According to DFT-r2SCAN, Ti6O [P-31m] has a Ti-projected ⟨ω<sub>ph</sub>⟩ of 220 cm⁻¹ and an O-projected ⟨ω<sub>ph</sub>⟩ of 447 cm⁻¹.

According to DFT-r2SCAN, BaO<sub>10</sub>Sc<sub>2</sub>Si<sub>3</sub> [P2<sub>1</sub>/m, No. 11] (at 300 K) has a lattice contribution to the thermal conductivity parallel to a of 4.4 W m⁻¹ K⁻¹, a lattice thermal conductivity along the b axis of 3.5 W m⁻¹ K⁻¹ and a κ<sub>L</sub>,c of 4.8 W m⁻¹ K⁻¹.

According to HSE06 + SOC, electrons in AgIn<sub>2</sub>SbTe<sub>2</sub> [Cmc2<sub>1</sub>, No. 36] has a (S²σ/τ)_max at T = 300 K of 3.0 ×10¹⁰ W/(m K² s), a (S²σ/τ)_max at T = 600 K of 17 ×10¹⁰ W/(m K² s) and a (S²σ/τ)_max at T = 900 K of 36 ×10¹⁰ W/(m K² s).

At the DFT-HSE06 level, O<sub>6</sub>TaV<sub>2</sub> [P1, No. 1] shows a clamped-ion dielectric permittivity ε(∞) of 5.08, a refraction index of 2.25, a Δn of 0.165, a sub-gap reflectivity R of 0.149 and a clamped-ion polarisability of 14.1 Å³ per formula unit.

At the r2SCAN+rVV10 level, ZrS2 [P63mc] shows an rms vibrational amplitude of zirconium in the c direction at 298 K of 0.126 Å, a u<sub>rms</sub> of Zr perpendicular to c at 298 K of 0.076 Å, an rms vibrational amplitude of sulfur in the c direction at 298 K of 0.089 Å and a u<sub>rms</sub> of S perpendicular to c at 298 K of 0.084 Å.

At the DFT-HSE06 level, CoO<sub>3</sub>Rb<sub>2</sub> [Cmce, No. 64] shows a clamped-ion dielectric permittivity ε(∞) of 3.51, a refraction index of 1.87, a Δn of 0.182, a sub-gap reflectivity R of 0.092 and a clamped-ion polarisability of 12.4 Å³ per formula unit.

At the DFT-r2SCAN level, SiTi<sub>2</sub> [P-62m, No. 189] shows a mean Ti on-site force constant of 175 N/m and a mean Si on-site force constant of 184 N/m.

According to r2SCAN + SOC, PdSe2 [C2/c] (remark: The undoped crystal's own electrons and holes change the coefficient by 10 μV/K or more up to 10¹⁹ per cm³ at 300 K, up to 10²⁰ at 600 K and up to 10²¹ at 900 K, and the second set's often at heavier doping and lower temperature too. Those values, of which some even have their sign reversed, hang on the gap, and on giving electrons and holes the same relaxation time. r2SCAN usually makes a gap too narrow. HSE06 gives these bands a gap of 0.71 eV) has a thermoelectric power of the undoped crystal along its lowest-resistivity direction at 300 K of -259 μV K⁻¹, a thermoelectric power of the undoped crystal along its lowest-resistivity direction at 600 K of -153 μV K⁻¹, a thermoelectric power of the undoped crystal along its lowest-resistivity direction at 900 K of -118 μV K⁻¹, a thermoelectric power of the undoped crystal along its second-best conducting axis at 300 K of -23 μV K⁻¹, a thermoelectric power of the undoped crystal along its second-best conducting axis at 600 K of 15 μV K⁻¹ and a thermoelectric power of the undoped crystal along its second-best conducting axis at 900 K of 20 μV K⁻¹.

According to r2SCAN+U, CrMnO<sub>6</sub>Sn [P4<sub>2</sub>nm, No. 102] has a mean Mn on-site force constant of 402 N/m, a mean Cr on-site force constant of 374 N/m, a mean Sn on-site force constant of 413 N/m and a mean O on-site force constant of 240 N/m.

At the r2SCAN+rVV10 and r2SCAN level, SnGeS2 [Pmc21] shows an average longitudinal optical (LO) phonon energy of 31 meV.

At the r2SCAN + SOC level, In<sub>4</sub>N<sub>12</sub>P<sub>6</sub>S [Cm, No. 8] (remark: The undoped crystal's own electrons and holes change the coefficient by 10 μV/K or more up to 10¹⁹ per cm³ at 900 K, and the second set's often at heavier doping and lower temperature too. Those values hang on the gap, and on giving electrons and holes the same relaxation time. r2SCAN usually makes a gap too narrow. HSE06 gives these bands a gap of 1.52 eV) shows an equilibrium electron-hole pair density of the undoped crystal at 600 K of 1.9e+16 cm⁻³ and an equilibrium electron-hole pair density of the undoped crystal at 900 K of 1e+18 cm⁻³.

At the r2SCAN + SOC level, holes in B<sub>3</sub>CsO<sub>5</sub> [P2<sub>1</sub>2<sub>1</sub>2<sub>1</sub>, No. 19] (remark: The holes are so heavy that they may hop rather than move in bands, which the calculation assumes) shows a Seebeck coefficient at 600 K and a carrier concentration of 1e+18 cm⁻³ of 814 μV K⁻¹, a Seebeck coefficient at 600 K and a carrier concentration of 1e+19 cm⁻³ of 615 μV K⁻¹, a Seebeck coefficient at 600 K and a carrier concentration of 1e+20 cm⁻³ of 417 μV K⁻¹ and a Seebeck coefficient at 600 K and a carrier concentration of 1e+21 cm⁻³ of 220 μV K⁻¹.